We ran PBEsol+DMFT on Co₅Ni₇ (space group C2/m, #12) and found that its largest lasting moment of a d shell in the paramagnet is 1.107 μB, its largest instantaneous moment of a d shell is 1.695 μB and its mass enhancement of the quasiparticles is 2.447.
When PbMgSn₂Te₄ (space group Cmmm, #65) is calculated with GGA-PBEsol, the bulk modulus is 47 GPa.